DFT results

Within HSE06, Si_Al near the a-Al₂O₃/a-SiO₂ interface (distance to interface 2 = 4.9 Å, in a-Al₂O₃, O coordination number 5) (remark: one site in one model; a metastable level; the glass itself may hold the carrier; involves a charge at which the stack's own anions bond to each other; this method missed its lab check) is found to have a transition level above valence band of amorphous Al2O3 (+3/+2) of 0.43 eV, a transition level below conduction band of amorphous Al2O3 (+3/+2) of 5.01 eV, a transition level above valence band of amorphous SiO2 (+3/+2) of 0.92 eV and a transition level below conduction band of amorphous SiO2 (+3/+2) of 6.55 eV.